First-principles data

Crystal  System  Theory  Remark  Common logarithm of the reaction probability per surface collision from the gas phase at 300 °C, layer blocking not included
the reaction HCOOH* → COOH* + H* on Ru(0001) precovered with 1.3 dmbd per nm²  1.59 nm² cell, dmbd: 2,3-dimethylbutadiene  harmonic transition-state theory on rev-vdW-DF2  this method missed its lab check on clean surfaces' barriers; any barrier to entering the layer is left out  0.0